First-principles data

Formula; Symmetry; Theory; Remark; Calculated Eg (incl. any SOC shift) − STH level depth [eV]
F₁₂InNa₃Zn₄; Pmc2₁, no. 26; derived from HSE06, and from the study of self-trapping (r²SCAN+rVV10, with the carrier's self-interaction removed), with any spin-orbit correction; -; 0.77
F₈KTlZr; C2/c, no. 15; derived from HSE06, and from the study of self-trapping (r²SCAN, with the carrier's self-interaction removed), with any spin-orbit correction; -; 1.64
Na2Sr3(O2)4; C2/c; derived from HSE06, and from the study of self-trapping (r²SCAN, with the carrier's self-interaction removed), with any spin-orbit correction; -; 1.79
FHOZn; Pnma, no. 62; derived from HSE06, and from the study of self-trapping (r²SCAN, with the carrier's self-interaction removed), with any spin-orbit correction; -; 3.07
Sm(HSeO₃)(SeO₃)·2H₂O; P2₁2₁2₁, no. 19; derived from HSE06, and from the study of self-trapping (r²SCAN+rVV10, with the carrier's self-interaction removed), with any spin-orbit correction; 4f levels left out; 3.19
Cs6Rb3Al3H4F14; Immm; derived from HSE06, and from the study of self-trapping (r²SCAN, with the carrier's self-interaction removed), with any spin-orbit correction; -; 2.06
Rb7Ga(BF4)Br7; R3m; derived from HSE06, and from the study of self-trapping (r²SCAN+rVV10, with the carrier's self-interaction removed), with any spin-orbit correction; -; 1.76
S₃Y₂; R3̄c, no. 167; derived from HSE06, and from the study of self-trapping (r²SCAN, with the carrier's self-interaction removed), with any spin-orbit correction; -; 2.94